Calculations on IrPdNi₂Si₂ (space group P4mm) with PBEsol yield a volume of 12 Å³ per atom.